{"formula": "V2Sr2BaO8", "sg": "R3m, no. 160", "xc": "revPBE0", "remark": "doubtful: the cell and its end members may not have kept one structure", "excess enthalpy over a mechanical mixture of R-3m Ba3V2O8 and R-3m Sr3V2O8 [meV atom⁻¹]": 14.79}
{"formula": "V2SrBa2O8", "sg": "R-3m, no. 166", "xc": "DFT-r2SCAN", "remark": "doubtful: the cell and its end members may not have kept one structure", "excess enthalpy over a mechanical mixture of R-3m Ba3V2O8 and R-3m Sr3V2O8 [meV atom⁻¹]": 16.03}